At the WC level, Fe4Co3Ni in Pmm2 shows a net magnetic moment of 1.84 μB per atom.
At the DFT-LDA level, MgTi2O4 in Fd-3m (+2% biaxial strain in the (001) plane) shows a net magnetic moment of 0.00 μB per atom.